DFT results

According to ωB97M-V//ωB97X-D3(BJ), the gas-phase dissociative ionization e⁻ + Ti(SiMe3)Cl3 → Ti(SiMe3)Cl2 + Cl⁺ + 2 e⁻ (remark: not checked against measurements) has a thermochemical reaction threshold ΔE(0 K) of 17.38 eV.
At the PBE0-D3(BJ)//ωB97X-D3(BJ) level, the gas-phase dissociative electron attachment e⁻ + ZnMePh → ZnMe⁻ + Ph (remark: not checked against measurements) shows a thermochemical reaction threshold ΔE(0 K) of 2.65 eV.
At the r²SCAN-D4//ωB97X-D3(BJ) level, the gas-phase ion-pair formation e⁻ + MoHCl → MoH⁺ + Cl⁻ + e⁻ (remark: not checked against measurements) shows a thermochemical reaction threshold ΔE(0 K) of 8.25 eV.
According to PBE0-D3(BJ)//ωB97X-D3(BJ), the gas-phase reaction e + RuCl(CO)$_{3}$ → Ru(CO)$_{3}$ + Cl⁺ + 2e (remark: not checked against measurements) has a thermochemical reaction threshold ΔE(0 K) of 16.48 eV.
According to r²SCAN-D4//ωB97X-D3(BJ), the gas-phase dissociative ionization e⁻ + SiMe3(OAc) → SiMe3⁺ + OAc + 2 e⁻ (remark: not checked against measurements) has a thermochemical reaction threshold ΔE(0 K) of 11.09 eV.
At the r²SCAN-D4//ωB97X-D3(BJ) level, the gas-phase electron-impact dissociative ionization Pd(OAc) + e⁻ → OAc⁺ (rearranged) + Pd + 2e⁻ (remark: not checked against measurements) shows a thermochemical reaction threshold ΔE(0 K) of 11.03 eV.
At the CCSD(T)//ωB97X-D3(BJ) level, the gas-phase dissociative electron attachment e⁻ + InCl3(AsH3) → InCl2(AsH3) + Cl⁻ (remark: not checked against measurements) shows a thermochemical reaction threshold ΔE(0 K) of 0.39 eV.
At the B2GP-PLYP-D3(BJ)//ωB97X-D3(BJ) level, the gas-phase dissociative electron attachment e⁻ + MoO2(OH) → MoO(OH)⁻ + O (remark: not checked against measurements) shows a thermochemical reaction threshold ΔE(0 K) of 5.54 eV.
According to PBE0-D3(BJ)//ωB97X-D3(BJ), the gas-phase dissociative electron attachment e⁻ + Ge(allyl)Cl3 → Ge(allyl)Cl2 + Cl⁻ (remark: not checked against measurements) has a thermochemical reaction threshold ΔE(0 K) of 0.37 eV.
At the CCSD(T)//ωB97X-D3(BJ) level, the gas-phase reaction e + PtO(OH)$_{2}$ → Pt(OH)$_{2}$ + O⁺ + 2e (remark: not checked against measurements; a large triples correction; a ground state's spin is unsure) shows a thermochemical reaction threshold ΔE(0 K) of 16.75 eV.
According to B2GP-PLYP-D3(BJ)//ωB97X-D3(BJ), gas-phase CH$_{2}$I⁺ formation via e⁻ + CF$_{3}$CH$_{2}$I → CF$_{3}$ + CH$_{2}$I⁺ + 2e⁻ (parent molecule: 1,1,1-trifluoro-2-iodoethane) (remark: this method's mean absolute error is over its lab check's limit) has a thermochemical reaction threshold ΔE(0 K) of 12.32 eV.
According to ωB97M-V//ωB97X-D3(BJ), Au–Br bond cleavage on electron attachment to gas-phase AuBr giving Br⁻ and neutral Au (remark: not checked against measurements) has a thermochemical reaction threshold ΔE(0 K) of -0.68 eV.
According to r²SCAN-D4//ωB97X-D3(BJ), electron-impact ion-pair formation from gas-phase SiOBr$_{2}$ giving SiBr$_{2}$⁺ and O⁻ (remark: not checked against measurements) has a thermochemical reaction threshold ΔE(0 K) of 13.11 eV.
At the B2GP-PLYP-D3(BJ)//ωB97X-D3(BJ) level, the gas-phase ion-pair formation e⁻ + BiBr → Bi⁺ + Br⁻ + e⁻ (remark: not checked against measurements; an atom's spin-orbit lowering may be too small) shows a thermochemical reaction threshold ΔE(0 K) of 6.65 eV.
At the CCSD(T)//ωB97X-D3(BJ) level, the gas-phase electron-impact dissociative ionization CH$_{2}$(SiH$_{3}$)$_{2}$ + e⁻ → CH$_{2}$SiH$_{3}$⁺ (rearranged) + SiH$_{3}$ + 2e⁻ (parent molecule: 1,3-disilapropane) (remark: not checked against measurements) shows a thermochemical reaction threshold ΔE(0 K) of 10.70 eV.
At the CCSD(T)//ωB97X-D3(BJ) level, the gas-phase dissociative ionization e⁻ + WSF2 → WF2⁺ + S + 2 e⁻ (remark: not checked against measurements) shows a thermochemical reaction threshold ΔE(0 K) of 13.90 eV.